DFT results

CoNiCdGe [P4mm]
functional: DFT (PBEsol)
atomic volume: 13.2 Å3/atom

Ga2AlP2As [Cm], (010) facet, 5.9 Å film
functional: DFT (PBEsol)
γ_surf: 0.91 J m-2

Cd2HgZn2S5 [R3m], (11-20) facet, 4.0 Å film
functional: r2SCAN meta-GGA
γ_surf: 0.31 J m-2

quartz-type germanium dioxide, neutral V_Ge, 27-atom cell, Ge-rich
functional: DFT (PBEsol)
E_form: 12.00 eV

RuNiCu [I4mm], (110) facet, 7.3 Å film
functional: MACE-MPA-0 (machine-learned potential)
γ_surf: 2.05 J m-2

HfTiSi2 [Pmc21]
functional: rev-vdW-DF2
electronic density of states near the Fermi level (within about 0.4 eV): 0.373 states/eV per atom

Sb4Se3Te3 [P-1], neutral Se-on-Te antisite (6-fold site), 30-atom cell
functional: r2SCAN meta-GGA
average outward displacement of the defect's nearest neighbors: -0.085 angstrom
maximum host-atom displacement Δr_max: 0.156 angstrom

BeTeO4 [I-4], neutral V_Te, 30-atom cell
functional: r2SCAN+D3(BJ)
net spin magnetisation per cell: 2 μ_B
maximum local spin moment: 0.313 μ_B

Co2ICl3, two-dimensional crystal
functional: optB86b-vdW
remark: doubtful: it includes the strain energy of another functional's geometry
ΔE_mix vs. isostructural 2D CoCl2 and 2D CoI2: 22.01 meV per atom

Sc5InN6 [C2/m], (100) surface, 14.4 Å film
functional: SevenNet-l3i5 (machine-learned potential)
γ_surf: 2.46 J m-2

HZO [Pc], (010) facet, 15.9 Å film
functional: DFT (PBE)
γ_surf: 1.23 J m-2

Mg3ZnO4 [Pm], neutral V_O (site 2 of 4), 32-atom cell
functional: HSE06@PBE
calculated width of the largest electronic gap close to EF: 3.149 eV
calculated E_gap (HOMO-LUMO): 3.149 eV